{"compound": "OH-terminated α-cristobalite SiO2(101) with 4.9 single Si-OH groups per nm²", "system": "band of the bend of OH bonded to Si (mixed with the Si-O stretch of OH bonded to Si; motion of the slab's own bonds; the 3rd highest in wavenumber of 3 such; 2 modes per cell) at the reacting site before the step Hf-O-H* + TiCl4 → Hf-O-TiCl3* + HCl (earlier: HfCl4 binds at O-H and loses Cl as HCl, then H2O replaces the grafted group's Cl with OH, releasing HCl (three times)), supercell cross-section 1.6 nm²", "method": "rev-vdW-DF2", "remark": "such values missed their lab check in r2SCAN+rVV10", "harmonic wavenumber (intensity-weighted mean) [cm-1]": 871}
{"compound": "intermediate in the aqueous oxidation of the Si-H bond of Si(SiH3)2F-H (a cluster model of silicon) by H2O2 with NH3", "system": "3 further explicit waters, etchant at 1 mol/L, its parts already together, multistep oxidation; at this point: adduct", "method": "ωB97M-V/SMD//B3LYP-D4", "Si-H Wiberg bond order (bond to the leaving group)": 0.90, "intrinsic atomic orbital charge on the central Si [e]": 0.77, "intrinsic atomic orbital charge on the leaving H [e]": -0.18, "Si-O Wiberg bond order (new bond)": 0.43}
{"compound": "the reaction cyclo[CH(O)CH2CH2CHCHCH2CH2CH]* + O* → cyclo[CCH(O)CH2CH2CHCHCH2CH2]* + OH* on Rh(100)", "method": "harmonic transition-state theory on r2SCAN+rVV10//rev-vdW-DF2", "remark": "the same calculation in rev-vdW-DF2 missed its lab check on barriers", "log10 of the forward rate constant in s⁻¹ (200 °C, per site at unit coverages)": 3.4, "log10 of the forward rate constant in s⁻¹ (300 °C, per site at unit coverages)": 5.1, "log10 of the forward rate constant in s⁻¹ (400 °C, per site at unit coverages)": 6.3, "log10 of the backward rate constant in s⁻¹ (300 °C, per site at unit coverages)": -0.5}
{"compound": "amorphous HfO2 on amorphous In3GaZn2O8", "system": "Zn atom (bonded to 4 O at 1.89 to 1.99 Å; 2.2 Å from the defect's centre; 5.0 Å into the amorphous In3GaZn2O8 from the interface) at interstitial H (charge +1; 3.2 Å into the amorphous In3GaZn2O8 from the interface) in a stack", "method": "r2SCAN ΔSCF on HSE06 geometries", "remark": "atoms' shifts narrowly missed their lab check; one small model of the interface", "core-level Zn 2p binding-energy shift (relative to the mean line inside the amorphous In3GaZn2O8 without the defect) [eV]": 0.00}
{"compound": "antimonselite (Sb2Se3)", "system": "Te substituting for Se (Te_Se), Wyckoff position 4c, coordinated by 3 Sb at an average distance of 2.87 Å", "method": "r2SCAN+rVV10", "distance from the Te atom to its nearest neighbour, Se (charge +2) [Å]": 2.61, "displacement of the Te atom from the lattice site (charge +2) [Å]": 0.71}
{"compound": "amorphous InGaZnO_x (In/Ga/Zn molar ratio 3/2/1)", "system": "O atom (of a hydroxyl; neighbours Ga at 1.99 Å (which has 5 O), In at 2.25 Å (6 O), In at 2.28 Å (6 O); H at 1.008 Å; 1.01 Å from the defect) at interstitial H (charge +1; as a hydroxyl; nearest metals In at 2.6 Å, In at 2.6 Å, Ga at 2.6 Å, Ga at 2.7 Å and In at 3.0 Å)", "method": "LAK with a full core hole on r2SCAN geometries", "remark": "such values missed their lab check; a learned potential made the glass", "shift of the onset of the O K-edge absorption (relative to the same atom without the defect) [eV]": 2.03, "shift of the centroid of the O K-edge absorption (relative to the same atom without the defect) [eV]": 0.98}
{"compound": "rutile-based superlattice of TiO2 and ZrO2 layered parallel to the (100) plane", "system": "alternating 7 and 1 cation layers, zero stress, space group P2, axes of the ideal rutile cell", "method": "PBEsol", "remark": "not checked against measurements; the rutile cell can't hold a distortion that may lower it; functionals disagree on whether it's polar; undoped rutile TiO2 comes out much too soft", "mean polar displacement of Ti along a [Å]": 0.000, "mean polar displacement of Ti along b [Å]": 0.000, "mean polar displacement of Ti along c [Å]": 0.096}
{"compound": "CoSi2", "space_group": "Fm-3m, no. 225", "system": "randomly distributed substitutional Zn on Co sites, Co-site fraction 17%, overall site fraction 5.8/100", "method": "PBEsol", "typical distance from Zn to the nearest Zn [Å]": 3.80, "typical distance from Zn to the nearest Co [Å]": 3.77, "typical distance from Zn to the nearest Si [Å]": 2.40, "typical distance from Co to the nearest Co [Å]": 3.78, "typical distance from Co to the nearest Si [Å]": 2.26, "typical distance from Si to the nearest Si [Å]": 2.59}
{"compound": "interfacial B in the Cu(111)/SiO2(0001) coincidence interface (crystalline SiO2, α-quartz structure, O-terminated)", "system": "most stable site, solute coverage 1 atom per 0.66 nm², 4:1 coincidence cell, 0° rotation, SiO2 strained 2.8% and 2.8%", "method": "r2SCAN", "remark": "an idealized interface, with no sites tried inside the SiO2", "shortest B-O distance from the solute [Å]": 1.37, "Bader charge of the B solute [e]": 1.60, "Voronoi volume of the B solute [Å³]": 9.1}
{"compound": "hydroxylated monoclinic ZrO2 (-111) facet with 4.5 μ-OH groups per nm²", "system": "surface Zr atom (bonded to 6 O and H; 1.3 Å below the adsorbate-free surface's top heavy atom) beside intact adsorbed SiH2I2, areal coverage of 0.75 per square nanometer", "method": "r2SCAN on r2SCAN+rVV10 geometries", "remark": "at best metastable, as a reacted form is lower; a bond of the surface opens", "Bader charge of Zr (ground state) [e]": 2.63, "Bader charge of Zr (with the core hole, counting its charge) [e]": 2.62}
{"compound": "amorphous InZnO_x (In/Zn = 1/3)", "system": "Zn atom (bonded to 4 O; 2.68 Å from the defect) at interstitial H (charge -1; as a hydroxyl; nearest metals In at 2.6 Å, Zn at 2.7 Å, In at 2.7 Å, Zn at 2.9 Å and Zn at 2.9 Å)", "method": "r2SCAN", "remark": "such values missed their lab check; a learned potential made the glass; it may ionize in a larger cell; metals trap two of the electrons, and in HSE06 such forms are almost never as stable as charge +1; includes a lasting rearrangement of the glass", "quadrupole coupling C_Q of ⁶⁷Zn [MHz]": 16.8, "field-gradient asymmetry η": 0.57}
{"compound": "threefold-coordinated Si atom with one dangling bond and three Si neighbours, near the interface between HfO2 and Si(001)", "system": "0.7 Å into the Si from interface 2, the lower (001) face of Si against HfO2, total charge 0, reaction: Si• + HF → Si-F + H", "method": "RPBE", "remark": "one path at one site in one model; the released atom ends up bonded, not free; more than one step, with one saddle converged; the reactants have a lower arrangement; a carrier stays in the bands, so the reacting atoms have another charge; not checked against measurements", "forward barrier [eV]": 0.14}